DFT results

| Formula | System | Theory | Remark | Result |
|---|---|---|---|---|
| Cu | vanadium on a lattice site | PBEsol | this method missed its lab check | principal value of the isotropic elastic dipole tensor, P (positive = expansive) 3.2 eV |
| Al5 on θ-TaN(0001) terminated by a full NH layer in place of the next N | energetically preferred 3D or upright adsorption geometry | PBEsol | an idealized termination | shortest intracluster Al–Al distance 2.49 Å; nearest-neighbor distance to a surface N atom 1.90 Å; total Bader charge of the cluster 4.35 e; net Hirshfeld spin moment of the cluster 0.0 μB; binding energy of the cluster to the surface, relative to the free cluster in the same frozen geometry (positive if bound) 7.51 eV |